First-principles data

SrAl₂ [Imma, #74] was studied in r²SCAN, where its interband ε2 (3 eV) equals 19 and its interband ε2 (5 eV) equals 3.3. Mg₇In₄ [P-6m2, #187] was studied in r²SCAN, where its interband ε2 (3 eV) equals 9.8 and its interband ε2 (5 eV) equals 1.5. Within r²SCAN, CaRhSi₄ [C2/m, #12] is found to have an interband ε2 (3 eV) of 15 and an interband ε2 (5 eV) of 10. NiPtZn₆ [Fmmm, #69] was studied in r²SCAN, where its interband ε2 (3 eV) equals 11 and its interband ε2 (5 eV) equals 8.8. NiIrGaAl [P4mm, #99] was studied in r²SCAN, where its interband ε2 (0.5 eV) equals 52, its interband ε2 (0.75 eV) equals 35, its interband ε2 (1 eV) equals 21, its interband ε2 (1.25 eV) equals 26, its interband ε2 (1.5 eV) equals 23 and its interband ε2 (2 eV) equals 9.7. Within r²SCAN, CaLa2Mg6 [P6/mmm] is found to have an interband ε2 (3 eV) of 6.7 and an interband ε2 (5 eV) of 3.7. TbMgSn [I4/mmm, #139] was studied in r²SCAN, where its interband ε2 (3 eV) equals 15 and its interband ε2 (5 eV) equals 7.7. Within r²SCAN, Re₆RhPt [P-6m2, #187] is found to have an interband ε2 (3 eV) of 37 and an interband ε2 (5 eV) of 18. Within r²SCAN, IrPtGe2 [Pmc21] is found to have an interband ε2 (3 eV) of 17 and an interband ε2 (5 eV) of 12. Within r²SCAN, Zr₆Cu₇Zn₁₆ [Fm-3m, #225] is found to have an interband ε2 (0.5 eV) of 87, an interband ε2 (0.75 eV) of 54, an interband ε2 (1 eV) of 54, an interband ε2 (1.25 eV) of 43, an interband ε2 (1.5 eV) of 28 and an interband ε2 (2 eV) of 20. La₂Sc₂Sb₂P [I4/mmm, #139] was studied in r²SCAN+rVV10, where its interband ε2 (3 eV) equals 11 and its interband ε2 (5 eV) equals 9.5. LaSn₂S₄ [Cmcm, #63] was studied in r²SCAN+rVV10, where its interband ε2 (0.5 eV) equals 6.1, its interband ε2 (0.75 eV) equals 6.6, its interband ε2 (1 eV) equals 3.8, its interband ε2 (1.25 eV) equals 1.9, its interband ε2 (1.5 eV) equals 1.4 and its interband ε2 (2 eV) equals 4.0. Within r²SCAN, Pt₇SnGe₂ [I4/mmm, #139] is found to have an interband ε2 (0.5 eV) of 42, an interband ε2 (0.75 eV) of 38, an interband ε2 (1 eV) of 34, an interband ε2 (1.25 eV) of 29, an interband ε2 (1.5 eV) of 32 and an interband ε2 (2 eV) of 25. Within r²SCAN, Sc2HfAs3 [I4/mmm] is found to have an interband ε2 (0.5 eV) of 6.8, an interband ε2 (0.75 eV) of 6.8, an interband ε2 (1 eV) of 6.9, an interband ε2 (1.25 eV) of 8.1, an interband ε2 (1.5 eV) of 7.7 and an interband ε2 (2 eV) of 10. Within r²SCAN, Fe₃Al₂Si [P6₃/mmc, #194] is found to have an interband ε2 (0.5 eV) of 49, an interband ε2 (0.75 eV) of 36, an interband ε2 (1 eV) of 35, an interband ε2 (1.25 eV) of 32, an interband ε2 (1.5 eV) of 25 and an interband ε2 (2 eV) of 22. Zr2Rh4In3 [C2/m] was studied in r²SCAN, where its interband ε2 (3 eV) equals 18 and its interband ε2 (5 eV) equals 9.7. Within r²SCAN, La₂Rh₂In [Immm, #71] is found to have an interband ε2 (3 eV) of 18 and an interband ε2 (5 eV) of 6.4. Within r²SCAN, CoGaGe [P4/nmm, #129] is found to have an interband ε2 (3 eV) of 16 and an interband ε2 (5 eV) of 16. Within r²SCAN, VMoCo₆ [P-6m2, #187] is found to have an interband ε2 (3 eV) of 28 and an interband ε2 (5 eV) of 7.5. Within r²SCAN, La3NiPt3 [Imm2] is found to have an interband ε2 (3 eV) of 15 and an interband ε2 (5 eV) of 7.9. BiTeO₄ [C2/c, #15] was studied in r²SCAN, where its interband ε2 (3 eV) equals 2.1 and its interband ε2 (5 eV) equals 3.2. Within r²SCAN, La₆RhIr₂N [R3, #146] is found to have an interband ε2 (3 eV) of 14 and an interband ε2 (5 eV) of 7.9. Mg₃AuZn₂ [Cmmm, #65] was studied in r²SCAN, where its interband ε2 (3 eV) equals 6.6 and its interband ε2 (5 eV) equals 2.1. Rh4IrPt3 [C2/m] was studied in r²SCAN, where its interband ε2 (0.5 eV) equals 223, its interband ε2 (0.75 eV) equals 94, its interband ε2 (1 eV) equals 64, its interband ε2 (1.25 eV) equals 49, its interband ε2 (1.5 eV) equals 40 and its interband ε2 (2 eV) equals 26. Within r²SCAN, ZrNb3 [Cmcm] is found to have an interband ε2 (3 eV) of 17 and an interband ε2 (5 eV) of 15. Ca3Mg9Zn2 [Immm] was studied in r²SCAN, where its interband ε2 (3 eV) equals 4.9 and its interband ε2 (5 eV) equals 2.1. Within r²SCAN, Ba₃Pt₂Zn₃ [Cmcm, #63] is found to have an interband ε2 (3 eV) of 7.6 and an interband ε2 (5 eV) of 3.4. Within r²SCAN, Ca₂Ag₃GaGe₄ [P-4m2, #115] is found to have an interband ε2 (3 eV) of 15 and an interband ε2 (5 eV) of 5.6. Within r²SCAN, YNi2 [P6/mmm] is found to have an interband ε2 (0.5 eV) of 46, an interband ε2 (0.75 eV) of 35, an interband ε2 (1 eV) of 34, an interband ε2 (1.25 eV) of 26, an interband ε2 (1.5 eV) of 27 and an interband ε2 (2 eV) of 28. Within r²SCAN, B1 HfC is found to have an interband ε2 (3 eV) of 9.9 and an interband ε2 (5 eV) of 8.3. ZrZnGa [P-6m2, #187] was studied in r²SCAN, where its interband ε2 (3 eV) equals 15 and its interband ε2 (5 eV) equals 13. CaY2Cu2AgIn3 [Amm2] was studied in r²SCAN, where its interband ε2 (0.5 eV) equals 27, its interband ε2 (0.75 eV) equals 37, its interband ε2 (1 eV) equals 35, its interband ε2 (1.25 eV) equals 31, its interband ε2 (1.5 eV) equals 27 and its interband ε2 (2 eV) equals 19.